Simulation summary

compound  case  functional  remark  result
amorphous InGaZnO4 of low density (4.75 g/cm³)  Ga atom (bonded to 4 O; 2.65 Å from the defect) at interstitial H (charge +1; as a hydroxyl; nearest metals Zn at 2.4 Å, Zn at 2.4 Å, Ga at 2.7 Å, In at 2.9 Å and Zn at 3.4 Å)  r2SCAN meta-GGA  such values missed their lab check; a learned potential made the glass  C_Q (e²qQ/h) of ⁷¹Ga 20.9 MHz; asymmetry parameter of the nuclear quadrupole interaction 0.62
Ga2O3 in the amorphous phase  Ga atom (bonded to 4 O at 1.82 to 1.88 Å) (the 2nd highest in coupling of 3 such), defect-free, quenched sample 4  LAK on r2SCAN geometries  such values missed their lab check; a learned potential made the glass  C_Q (e²qQ/h) of ⁷¹Ga -12.6 MHz